Task: estimate the PET-MAD-S 1.6 (machine-learned potential) result for PbCs2F2Br4 (I4/mmm, No. 139).
Answer: lowest zone-centre optic mode frequency (negative when imaginary) -38.07 1/cm